First-principles data

According to PBE, ordered Mg0.5Zn0.5O (space group C2/m) has a shortest interatomic distance involving Zn of 2.151 Å.